When AlB3N4 (P-4m2) (+3% uniaxial strain along [110]) is calculated with r2SCAN, the mean transverse strain is -0.660 %.